DFT results

formula, space group, system, functional, volume per atom [A^3/atom]
orthorhombic Ag2SiTe3, "Imm2, #44", +1.5% uniaxial strain along [100], SCAN+rVV10, 29.6
Cu2HgSiS4, I-42m, at 2 GPa, r²SCAN, 18.8
Ba4AsS3, Pm-3m, +3.6% biaxial strain in the (111) plane, r²SCAN, 35.3
hexagonal AgGaZr, "P63/mmc, #194", -, OFR2, 17.8